DFT results

SiC [F-43m], P on C's site at the Si core of the Lomer edge dislocation, Burgers vector 1/2⟨110⟩, line along ⟨110⟩, glide plane (001), core structure: 5/7 ring, one defect per 12.3 Å of line by HSE06 on r2SCAN geometries (remark: the same calculation in r2SCAN missed its lab check in Si; the crystal between the cell's cores is strongly sheared) => binding energy to the dislocation (positive if they attract, Fermi level 0.34 eV above the valence band) 3.17 eV, binding energy to the dislocation (positive if they attract, Fermi level 2.18 eV above the valence band) 3.17 eV